PBE run on WHfO₄(100) slab (Pmn2₁, no. 31), 4.6 Å film finished: EA = 2.71 eV
PBEsol run on luzonite-type In₃GaAs₄ (P-43m, no. 215), neutral Ga_As center, 32-atom cell (remark: doubtful: the moment doesn't fit the electron count, so bands are partly filled on this k-mesh) finished: cell spin magnetic moment = 0.794 Bohr magnetons, max. atomic spin moment m_s = 0.105 Bohr magnetons
LDA run on MnP, (100) surface slab, about 8 Å thick finished: a = 2.889 Å, lattice parameter b = 5.786 Å, mean nearest-neighbor separation = 2.220 Å, height difference Δz between the highest and lowest atoms = 6.976 Å
LDA run on WMo₂, (010) surface slab, about 9 Å thick ({110} on the underlying cubic axes), with Ta for the outermost Mo finished: density of states within about 0.2 eV of the Fermi energy = 0.670 states/eV per atom
r2SCAN run on Cd3S2Se (P-3m1), N substituting for S, 1 in 8 finished: ΔE_sub = 4.11 eV
PBE run on Ba₂SnTiO₆ (Amm2, no. 38), neutral v_O center (next to 1 Sn and 1 Ti), 30-atom cell finished: mean outward relaxation of the nearest neighbours around the defect = -0.063 Å, max. displacement of host atoms = 0.331 Å
PW91 run on AgReO4 (I41/a), (001) surface, 14.5 Å film finished: ionization energy = 7.41 eV
PBE run on FeB-type YNi (Pnma), (001) surface, 5.5 Å film finished: density of states within about 0.2 eV of the Fermi energy = 0.583 states/eV per atom